ordered In0.5Ga0.25Al0.25N (Pm), C substitutional on N (C_N) (site 4 of 4), 1 of 16 replaced
functional: DFT (r2SCAN)
total spin moment per cell: 0.926 Bohr magnetons
highest spin magnetic moment among all atomic sites: 0.277 Bohr magnetons

MnS (R-3m), neutral H interstitial (H_i), 28-site supercell
functional: DFT-LDA
total spin moment per cell: 1 Bohr magnetons
highest spin magnetic moment among all atomic sites: 3.978 Bohr magnetons

ordered BiOCl0.75Br0.25 (Amm2), neutral Bi self-interstitial (Bi_i), 24-site supercell
functional: DFT (PBE)
total spin moment per cell: 1 Bohr magnetons
highest spin magnetic moment among all atomic sites: 0.229 Bohr magnetons

ordered W0.5Mo0.5SeTe (P3m1), neutral Mo on the Te site (Mo_Te) (next to 3 Mo), 24-site supercell
functional: rev-vdW-DF2
total spin moment per cell: 2.001 Bohr magnetons
highest spin magnetic moment among all atomic sites: 1.252 Bohr magnetons